Calculated properties

| Formula | Space group | Case | Method | Smallest-magnitude principal value of the ¹⁴N hyperfine tensor [MHz] | Intermediate-magnitude principal value of the ¹⁴N hyperfine tensor [MHz] | ¹⁴N HFC tensor principal value of greatest magnitude [MHz] | Core spin-polarisation contribution to the ¹⁴N Fermi contact term [MHz] |
|---|---|---|---|---|---|---|---|
| GaN | - | Si–Fe defect pair (Si_Ga–Fe_Ga), charge +1, spin 5/2, about C1 symmetry, nucleus: N with 3 Ga at 1.94 to 1.96 Å and 1 Fe at 1.96 Å, 1.96 Å from the atom with the most spin | HSE06 | 4.17 | 4.18 | 7.20 | -1.62 |
| AlN | - | W-on-Al substitution, charge +1, spin 1, about C3v symmetry, nucleus: N with 3 Al at 1.90 to 1.92 Å and 1 W at 1.97 Å, 1.97 Å from the atom with the most spin, mean of 3 alike | HSE06 | 1.42 | -2.64 | -3.64 | -1.00 |
| h-BN | P63/mmc | B–Al defect pair (B_N–Al_B), at the measured lattice, charge +1, spin 1/2, about Cs symmetry, nucleus: N with 3 B at 1.40 to 1.46 Å, 2.71 Å from the atom with the most spin, mean of 2 alike | HSE06 | -0.56 | -1.00 | 5.78 | -2.20 |
| β-Si3N4 | P63/m | C on Si's site next to Ti on Si's site, charge +1, spin 1/2, about C1 symmetry, nucleus: N with 2 Si at 1.72 Å, with the most spin | HSE06 | -12.7 | -13.4 | 98.6 | -36.8 |
| sinoite (Si2N2O) | - | Ni-on-Si substitution, charge -2, spin 1, about C1 symmetry, nucleus: N with 2 Si at 1.65 Å and 1 Ni at 1.95 Å, 1.95 Å from the atom with the most spin, mean of 2 alike | HSE06 | 9.43 | 9.90 | 14.5 | -1.05 |
| monoclinic ZrO2 | P21/c | N–La defect pair (N_O–La_Zr), charge +3, spin 1/2, on the O site with 3 Zr at a mean 2.09 Å, about C1 symmetry, nucleus: N with 2 O at 1.34 to 1.36 Å, 2 Zr at 2.54 to 2.58 Å and 1 La at 3.00 Å, part of the defect and with the most spin | HSE06 | 0.86 | 2.48 | 124 | -40.4 |
| GaP | - | vacancy–N defect pair (V_Ga–N_P), charge -2, spin 1/2, about C1 symmetry, nucleus: N with 3 Ga at 1.91 Å, part of the defect, 4.11 Å from the atom with the most spin | HSE06 | 0.10 | -0.25 | -0.34 | -0.12 |